Simulation summary

Calculations on Cl6InTl (C2) (-3.6% (001) biaxial strain) with rev-vdW-DF2 yield a cell volume per atom of 25.8 Å³ per atom. With DFT-LDA, we obtain for Se6TlU2 (Immm) (+1.2% (001) biaxial strain) a DOS near EF (about ±0.2 eV) of 1.715 states/eV per atom, a degree of spin polarisation around EF of 92.52 % and a largest local magnetic moment (spin contribution) of 1.681 μ_B. With DFT (r2SCAN), we obtain for Ag3Au2Ni4 (C2/m) a calculated energy band gap of 0.00 eV. With PBEsol+DMFT, we obtain for Ba2HO3Ti (Immm) a largest local d moment surviving at long times in the paramagnet of 0.709 μ_B, a largest instantaneous d-shell magnetic moment of 1.407 μ_B and a ratio of the quasiparticle effective mass to the band mass of 2.784. With DFT (r2SCAN), we obtain for Cu3AgPb2Te6 (P1) (+3% uniaxial strain along [001]) a cell volume per atom of 31.2 Å³ per atom. Calculations on P3SSc4 (Cmmm) with BEEF-vdW yield a DOS near EF (about ±0.2 eV) of 0.233 states/eV per atom. With DFT (PBEsol), we obtain for IrO3 (R-3c) (+1% (11-20) biaxial strain) a DOS near EF (about ±0.2 eV) of 0.492 states/eV per atom, an elastic strain energy of 1.728 meV atom⁻¹ and an average in-plane stress (σxx + σyy)/2 (tensile > 0) of 2.900 GPa. Calculations on Ag2UF8 (I4/mmm) with DFT (PBEsol) (remark: doubtful) yield a low-frequency dielectric constant of 8.9. Calculations on Nb5Si3 (I4/mcm) (under uniaxial strain of +3% in the [100] direction) with BEEF-vdW yield a DOS near EF (about ±0.4 eV) of 0.452 states/eV per atom. With DFT-LDA, we obtain for CuLa2N3 (Immm) a DOS near EF (about ±0.2 eV) of 0.722 states/eV per atom and a largest local magnetic moment (spin contribution) of 0.000 μ_B. With DFT (r2SCAN), we obtain for AsGaIn3N3 (P3m1) a cell volume per atom of 17.1 Å³ per atom. Calculations on HgSbP (R3m) (on the lattice of HgAsP) with DFT (PBEsol) yield a DOS near EF (about ±0.2 eV) of 0.330 states/eV per atom and a Fermi velocity averaged over the Fermi surface of 4.757 10⁵ m/s. Calculations on Ga4HfMoV (I-4m2) with hybrid DFT (HSE06) yield a calculated energy band gap of 0.00 eV. With DFT (PBEsol), we obtain for Cu2GeMgTe4 (Amm2) an enthalpy of formation of -0.19 eV per atom. With r2SCAN+rVV10, we obtain for MoSSe3Ti (Pm) (at the lattice parameters of HfTiSSe3) an average nearest-neighbor distance of 2.515 Å and an average Mo-site bond length (6 nearest neighbors) of 2.575 Å. With DFT (r2SCAN), we obtain for Co3FeMnNi3 (Amm2) a DOS near EF (about ±0.2 eV) of 0.672 states/eV per atom, a degree of spin polarisation around EF of -58.88 % and a largest local magnetic moment (spin contribution) of 3.377 μ_B. With DFT-LDA, we obtain for Pb4Se7TeZn4 (P3m1) (at the lattice parameters of Cd4Zn4Se7Te) a calculated energy band gap of 0.00 eV. With HSE12s, we obtain for PtSn4 (Ccce) (under +2.25% shear between [010] and [001]) a DOS near EF (about ±0.2 eV) of 0.248 states/eV per atom, an elastic strain energy of 1.195 meV atom⁻¹ and a shear component of the stress tensor of 0.626 GPa. With MACE-MPA-0 (machine-learned potential), we obtain for AgCo2AlTe4 (I-42m) (remark: not the ground state) an enthalpy of formation of -0.07 eV per atom. With DFT (r2SCAN), we obtain for Al7P6Sb (Cm) (pressurized to 2 GPa) a hole effective mass (harmonic mean over directions) of 0.354 m_e. Calculations on CoNi7 (P-6m2) with DFT (PBEsol) yield a DOS near EF (about ±0.2 eV) of 1.716 states/eV per atom, a degree of spin polarisation around EF of -80.61 %, a largest local magnetic moment (spin contribution) of 1.740 μ_B, a magnetocrystalline anisotropy K per atom (K > 0 for an easy axis) of 0.021 meV atom⁻¹, a magnetocrystalline anisotropy energy density (positive for an easy axis) of 0.327 MJ/m³ and an orbital contribution to the magnetic moment of the most magnetic element of 0.081 μ_B. Calculations on MnNaO2 (P2/c) (under uniaxial strain of +1.5% in the [001] direction) with DFT (PBEsol) yield a net magnetic moment μ of 0.00 μB per atom. Calculations on beta-tridymite O2Si (under +3.6% shear between [1-100] and [0001]) with DFT (r2SCAN) yield a calculated energy band gap of 6.03 eV. When unstrained O2Si (phase not stated) is measured, the band gap is 9.0 eV (300 K). With DFT (r2SCAN), we obtain for Ba4PTe2Br (I4/mmm) an enthalpy of formation of -1.97 eV per atom. Calculations on Au2GeHgS3Se (Cm) with PET-OMAD-S (machine-learned potential) (remark: without LO-TO splitting) yield a highest optical phonon frequency at Γ of 367 1/cm. With PET-MAD-S 1.6 (machine-learned potential), we obtain for As4CaIr4La (P4/mmm) a cell volume per atom of 19.1 Å³ per atom. With DFT (r2SCAN), we obtain for Co4HfSc3 (Pmmm) (collinear AFM, moments changing sign from one (100) plane to the next) a net magnetic moment μ of 0.00 μB per atom. Calculations on CoLaNSn (P4/nmm) with DFT (r2SCAN) yield a net magnetic moment μ of 0.35 μB per atom. Calculations on Au2GeO4Sr (I222) with hybrid DFT (HSE06) yield a unit cell dimension a of 5.715 Å, a length of lattice vector b of 6.617 Å, a lattice parameter c of 7.185 Å, a density of 7.556 g/cc, an average nearest-neighbor distance of 1.943 Å and a smallest first-neighbour distance of gold of 2.055 Å. Calculations on Fe2O5Tl6 (Cm) (at the lattice parameters of K6Fe2O5) with DFT (r2SCAN) yield an average nearest-neighbor distance of 2.184 Å and an avg. 1NN shell distance (Tl site) of 2.784 Å. With MACE-MPA-0 (machine-learned potential), we obtain for Pb2S2SeZn (Cmc21) a lowest ω_opt(Γ) (< 0 if imaginary) of 35.52 1/cm. With MACE-MPA-0 (machine-learned potential), we obtain for CoMo3Pt4 (Cmm2) (at the lattice parameters of Mo3Ru4Co) a shear modulus (VRH average) of 114.6 GPa, a Young's modulus (Voigt–Reuss–Hill average) of 310.6 GPa, a Poisson's ratio from the Hill-averaged bulk and shear moduli of 0.355, a polycrystalline longitudinal sound velocity of 5.570 km s⁻¹, a transverse sound velocity vt of the polycrystalline aggregate of 2.640 km s⁻¹ and a Debye temperature from elastic constants of 365.0 K.